Simulation summary

crystal & symmetry & case & functional & remark & result \\
\hline
H-containing B_Si complex near the interface of HfO$_{2}$/SiO$_{2}$ on Si$_{0.75}$Ge$_{0.25}$(001) coherently strained to Si & - & Si$_{0.75}$Ge$_{0.25}$ side, 7.3 Å from interface 1, i.e. the upper (001) face of Si$_{0.75}$Ge$_{0.25}$ meeting SiO$_{2}$ & HSE06 hybrid DFT & one site in one model; this method missed its lab check & isotropic Si-29 hyperfine coupling of the atom with the most spin (charge state -1) -143.8 MHz \\
amorphous GeS2 & - & reaction Ge-S + HCl → Ge-Cl + H-S of one molecule with one Ge-S bond, lowest found in a search over such bonds & rev-vdW-DF2 on r2SCAN+rVV10 geometries & the same calculation in r2SCAN+rVV10 missed its lab check on reaction energies; a learned potential made the glass; includes a settling of the glass itself & reaction energy (from the free gas and the empty glass, negative if favourable) -1.08 eV \\
(10$\bar{1}$4) facet of MnCl$_{2}$ & - & reaction Mn(CNCH3)* + 2 Cl* → Mn vacancy + MnCl2(CNCH3)(g) at a top Mn atom (originally bonded to 5 Cl), 1.58 nm^2 surface supercell & r2SCAN+rVV10 & not checked against measurements & desorption energy of the etch product 2.75 eV \\
an extra Rh atom in amorphous Zr2Al2O7 & - & charge -1, Fermi level at mid-gap, mean over cells' lowest sites & r2SCAN+rVV10 on r2SCAN geometries & not checked against measurements; a learned potential made the glass & solution energy (against bulk Rh) 3.48 eV; solution energy (against a free Rh atom) -2.30 eV \\
NbSi$_{2}$ (niobium disilicide) & P6$_{2}$22, No. 180 & interstitial O (O$_{i}$), at 1 bar O$_{2}$, assuming no compound formation & r2SCAN+rVV10 on rescaled r2SCAN geometries & not checked against measurements & log10 of the solubility in O atoms per host atom (800 °C) -2.5 \\
RuSi (ruthenium monosilicide) & Pm$\bar{3}$m, No. 221 & substitutional Be impurity at the Ru site (Be$_{Ru}$), chemical potentials bounded by the elemental phases or spontaneous vacancy formation, competing compounds not considered & RPBE on r2SCAN geometries & not checked against measurements & solution energy (Ru-rich, Be from bulk Be) 1.96 eV; solution energy (Si-rich, Be from bulk Be) 1.49 eV \\
low-cristobalite SiO$_{2}$(101) with 4.9 single silanol groups per square nanometre & - & reaction O-Zr(NMe2)3* + O3 → O-Zr(NMe2)2(NMeCH2-OOOH)* (oxidant's insertion; following O-H* + Zr(NMe2)4 → O-Zr(NMe2)3* + HNMe2; the grafted Zr is bonded to one O and one OH of the surface), periodic surface cell, 1.63 nm² & HSE06-D3(BJ)//r2SCAN+rVV10 & not checked against measurements; a higher saddle may lie on the way; a lower path may exist; a spin crossing wasn't calculated; one determinant describes ozone poorly; other bonds change too; the starting surface has a lower form & transition-state energy (relative to the separated reactants) -0.54 eV; reverse barrier 2.02 eV \\
β-Ga2O3 & C2/m & Mg on Ga's site next to S on O's site, charge +3, at a 6-fold site of Ga and a 3-fold site of O, C1 symmetry & HSE06 at r2SCAN's lattice & - & mean distance from S to 2 O neighbours (for the defect's S) 1.587 Å \\
B4 zinc oxide & - & substitutional S impurity at the O site (S$_{O}$), M$_{tot}$ = 0 μ_B at q = +2, M$_{tot}$ = 1 μ_B at q = +1 & HISS & one charge is never the lowest (negative U); one vibration describes it poorly; such barriers missed their lab check, and real ones can be far lower & classical capture barrier from the configuration-coordinate curves (hole capture at charge +1) 0.99 eV \\
gaseous Al(NH2)3 & - & name: triamidoaluminium & G0W0@ωB97X-D3(BJ)//ωB97X-D3(BJ) & not checked against measurements & binding energy of occupied level 2 (counted from the highest, with levels of like energy grouped) 10.5 eV; binding energy of occupied level 3 (counted from the highest, with levels of like energy grouped) 13.3 eV; binding energy of occupied level 4 (counted from the highest, with levels of like energy grouped) 15.6 eV; binding energy of occupied level 5 (counted from the highest, with levels of like energy grouped) 15.9 eV; binding energy of occupied level 6 (counted from the highest, with levels of like energy grouped) 16.3 eV; binding energy of occupied level 7 (counted from the highest, with levels of like energy grouped) 25.9 eV \\
rock-salt magnesium oxide & - & substitutional N impurity at the O site (N$_{O}$), +1 charge state with 2 unpaired e⁻ & r2SCAN + T-matrix & not checked against measurements; the defect's scattering is probably a little low; a charged defect's resonance can depend on the cell's size; leaves out scattering by the defect's spin or reorientation & lowest resonant phonon-scattering frequency (sharp or broad, from the scattering phase shifts) 11 THz \\
interfacial In at coincident Ru(0001)/low-quartz SiO$_{2}$(0001) (O-terminated) & - & interfacial solute density of one atom per 0.82 nm², 13:4 surface cells in coincidence at 13.9°, SiO$_{2}$ side strained by -0.9% and -0.9% & r2SCAN meta-GGA & not checked against measurements; an idealized interface, with no sites tried inside the SiO2 & segregation energy from a substitutional site in bulk Ru (negative if bound) (most stable site) -1.82 eV \\
reaction Mo((CH3)3CN)2(N(CH3)2)2* → Mo((CH3)3CN)2(N(CH3)2)* + N(CH3)2* on Mo(321) precovered with 1.8 (CH3)3CN per nm² & - & cell cross-section 1.67 nm^2 & rev-vdW-DF2 & this method missed its lab check on clean surfaces' barriers; it may split as it lands & activation barrier from the adsorbed reactant 0.41 eV \\
C (carbon) & Fd$\bar{3}$m, No. 227 & substitutional Se impurity (Se$_{C}$), charge state +1, 1 unpaired electron, free-carrier scattering neglected, defect concentration 1 × 10²⁰ cm⁻³, T = 300 K, RTA & PBEsol (partly with r2SCAN force constants) + T-matrix and Boltzmann transport & the same calculation in r2SCAN missed its lab check on dopants that give free carriers; leaves out scattering by the defect's spin or reorientation; from a small supercell, whose images affect the defect strongly & phonon frequency (below which 50% of the heat is carried) 14 THz; phonon mean free path (below which 50% of the heat is carried) 65 nm \\
SiC & P63mc & interstitial N at the Si core of the Frank partial of vacancy type, 4H polytype, Burgers vector 1/4[0001], line along ⟨11-20⟩, fault plane (0001), lowest core structure found, one defect per 12.3 Å of line & HSE06 on r2SCAN geometries & not checked against measurements & transition level above the bulk valence band (0/-1, in the bulk) 2.03 eV \\
an O vacancy near the interface of amorphous Hf0.5Zr0.5O2 on amorphous SiO2 & - & 1.2 Å into the amorphous Hf0.5Zr0.5O2 from interface 1 & HISS & one site in one model; a metastable level in HSE06; a nearby site is lower; a lower state of another sort isn't counted; a lower structure may be missing; the same calculation in HSE06 missed its lab check & transition level above valence band of amorphous Hf0.5Zr0.5O2 (+2/+1) 4.61 eV \\
hydroxylated (0001) face of La$_{2}$O$_{3}$ in the hexagonal phase with an areal density of 10.0 OH per nm² & - & band of the O-H stretch of hydrogen-bonded OH bonded to three La (one mode per cell) at the reacting site after the step O-H* + O-HfCl3* → (O)2HfCl2* + HCl (earlier: HfCl4 binds at O-H and loses Cl as HCl), supercell cross-section 1.2 nm² & r2SCAN+rVV10 & not checked against measurements; one of several forms of this termination; the product may have lower forms & infrared intensity (per cell, field normal to the surface) 52 km/mol \\
carbon on oxygen's site with extra hydrogen near the interface of amorphous SiO$_{2}$ on amorphous InGaZnO$_{4}$, model 2 & - & 1.7 Å deep in a-SiO$_{2}$, measured from interface 1 & HISS & one site in one model; includes a wider rearrangement of the stack; an unsure charge correction; the passivant doesn't stay bonded at the defect; a nearby site is lower; a lower state of another sort isn't counted; not checked against measurements & passivation reaction energy (negative if exothermic) exchanging atoms with H2 molecules (Fermi level at mid-gap of amorphous InGaZnO4) -0.78 eV \\
the first transition state in the aqueous oxidation of the Si-P bond of Si(OH)3-PH2 (a cluster model of phosphorus-doped silicon) by H2O2 & - & 3 further explicit waters, etchant at 1 mol/L, multistep oxidation; at this point: Si-O forms and H transfer & ωB97M-V/SMD//B3LYP-D4 & - & Si-P Wiberg bond order (bond to the leaving group) 0.86; intrinsic atomic orbital charge on the central Si 1.60 e; intrinsic atomic orbital charge on the leaving P -0.23 e; Si-O Wiberg bond order (forming bond) 0.37 \\
zinc-blende cadmium telluride & F$\bar{4}$3m, No. 216 & substitutional B impurity at the Cd site (B$_{Cd}$), Δμ$_{i}$ = 0 for all elements, relative to the elemental phases & r2SCAN+rVV10 with HSE06 band edges & not checked against measurements & formation energy with Fermi level in mid gap 2.93 eV; most stable charge with Fermi level in mid gap 1 e \\
added Zn atom in a-Y$_{2}$O$_{3}$ & - & in charge state +1, E$_{F}$ = (E$_{VBM}$ + E$_{CBM}$)/2, averaged over the most favourable site per cell & r2SCAN+rVV10 on r2SCAN geometries & not checked against measurements; a learned potential made the glass; the glass settled further in some cells & solution energy (against bulk Zn) 0.09 eV; solution energy (against a free Zn atom) -1.60 eV \\
beta-silicon nitride & - & substitutional Tc impurity at the Si site (Tc$_{Si}$), charge +1, spin 1, about Cs symmetry, nucleus: Si with 4 N at 1.72 to 1.73 Å, 3.0 Å from the atom with the most spin, mean of 2 alike & HSE06 hybrid DFT & - & net spin on the atom (in its Voronoi cell) 0.011 electrons; net s spin on the atom (in its PAW sphere) 0.002 electrons; net p spin on the atom (in its PAW sphere) 0.005 electrons; net d spin on the atom (in its PAW sphere) 0.003 electrons \\
Rh(C$_{2}$H$_{4}$)$_{2}$(C5H7O2) on O-precovered Rh(111) (7.6 O per nm²) & - & 1.57 nm² cell, acac: acetylacetonate & optB88-vdW//rev-vdW-DF2 & the same calculation in rev-vdW-DF2 missed its lab check on clean surfaces; it may split as it lands; the layer has a lower arrangement that the search missed; it binds differently on the clean surface & change in adsorption energy from the clean surface (positive if weaker) 0.59 eV \\
Al$_{3}$Sc (scandium trialuminide) & Pm$\bar{3}$m, No. 221 & Ni substituting for Sc at the (111) antiphase boundary, displacement vector 1/2[1$\bar{1}$0], relative to its bulk site & RPBE on rescaled r2SCAN geometries (VASP) & not checked against measurements; the reference site may not be converged; a lower structure may be missing & site energy (1.2 Å from the fault's middle, beside 11 Al and 1 Sc) -0.427 eV; site energy (3.5 Å from the fault's middle, beside 12 Al) -0.073 eV \\
aqueous reaction H2O + H12OSi6 (SMILES O[SiH]1[SiH2][SiH2][SiH2][SiH2][SiH2]1) → SiH(OH)2(SiH2SiH2SiH2SiH2SiH3) & - & un-ionized molecules at 1 M in pure water, without explicit solvation & ωB97M-V/SMD//B3LYP-D4 & checked against only a few measurements & Gibbs energy of reaction at 25 °C -79.5 kJ/mol; electronic energy of reaction -101.0 kJ/mol \\
aqueous-phase attack of the HF$_{2}$⁻ ion that cleaves the Si–N bond of Si(NH$_{2}$)$_{2}$(OH)-NHSiH$_{3}$ (a cluster representing silicon nitride) & - & with 2 extra explicit water molecules and 1 M etchant, via an associative route other than the lowest route identified & LC-ωPBE-D3(BJ)/SMD//B3LYP-D4 & this method missed its lab check; ωB97M-V's Si-N barriers are far below those from measured etch rates & Gibbs energy barrier at 25 °C (largest rise from the reactants or any minimum reached first) 80.5 kJ/mol \\
the reaction CCHCHCHCC* → CCCHCHCC* + H* on Ir(100) & - & - & optB88-vdW//rev-vdW-DF2 & the same calculation in rev-vdW-DF2 missed its lab check & activation barrier from the adsorbed reactant 0.53 eV \\
cubic scandium oxide & Ia$\bar{3}$, No. 206 & N-Al pair (N$_{O}$–Al$_{Sc}$), C1 geometry, q = 0 & HSE06 at r2SCAN's lattice & - & bond length N-Al (at the defect) 1.975 Å; mean distance from Al to 4 O neighbours (for the defect's Al) 1.981 Å \\
amorphous In-Ga-Zn oxide (In:Ga:Zn = 1:3:2) & - & Zn atom (with a share of the trapped electrons; neighbours O at 2.03, 2.10 and 2.16 Å; nearest metal Ga at 2.45 Å; 1.16 Å from the defect) at an O vacancy (charge 0; the missing O was bonded to 1 Ga and 3 Zn; nearest metals Zn at 1.2 Å, Ga at 1.4 Å, Zn at 3.0 Å, Zn at 3.2 Å and Ga at 3.2 Å) & LAK ΔSCF on r2SCAN geometries & not checked against measurements; a learned potential made the glass; includes a lasting rearrangement of the glass & core-level Zn 2p binding-energy shift (relative to its element's mean in the defect-free film) 0.20 eV \\
amorphous In-Ga-O with In:Ga = 1:5 & - & Ga atom (bonded to 5 O; 3.53 Å from the defect) at interstitial H (charge -1; as H on metal; nearest metals Ga at 1.9 Å, In at 1.9 Å, Ga at 3.0 Å, Ga at 3.2 Å and Ga at 3.5 Å) & HSE06 on r2SCAN geometries & such values missed their lab check; a learned potential made the glass; usually not the lowest form at this charge; the sign means little, as η is near 1 & quadrupole coupling C_Q of ⁷¹Ga -14.3 MHz \\
HfZrO4 & Pc & Al on Hf's site next to Ti on Hf's site, polar orthorhombic phase, Hf and Zr in alternate (001) planes, charge -2, spin 1/2, about C1 symmetry, nucleus: Ti with 6 O at 1.98 to 2.19 Å, part of the defect and with the most spin & HSE06 hybrid DFT & - & net spin on the atom (in its Voronoi cell) 0.902 electrons; net s spin on the atom (in its PAW sphere) 0.006 electrons; net p spin on the atom (in its PAW sphere) 0.006 electrons; net d spin on the atom (in its PAW sphere) 0.869 electrons \\
reaction Ti(N(CH3)2)2Cl2* → Ti(N(CH3)2)Cl2* + N(CH3)2* on Si-terminated C54-TiSi2(111) precovered with 8.8 Si per nm² & - & cell cross-section 1.36 nm^2 & harmonic transition-state theory on optB88-vdW//rev-vdW-DF2 & the same calculation in rev-vdW-DF2 missed its lab check on clean surfaces' barriers; DFT didn't follow the whole path; may be too fast, as any rise to the separated fragments isn't counted & log10 of the forward rate constant in s⁻¹ (200 °C) 8.6; log10 of the forward rate constant in s⁻¹ (300 °C) 9.2; log10 of the forward rate constant in s⁻¹ (400 °C) 9.6; log10 of the reaction probability per collision from the gas (300 °C) -2.2 \\